{"compound": "arsenic-vacancy–fluorine complex near the interface of Al2O3-capped cation-terminated In0.5Ga0.5As(001)", "system": "depth 4.9 Å in In0.5Ga0.5As from interface 1, upper cation-terminated In0.5Ga0.5As(001)/Al2O3 interface", "method": "DFT-HSE06", "remark": "one site in one model; shallow levels aren't counted; includes a wider rearrangement of the stack", "equilibrium charge state with EF = E_VBM of In0.5Ga0.5As [e]": 2, "equilibrium charge state with EF at the conduction band edge of In0.5Ga0.5As [e]": 0.00}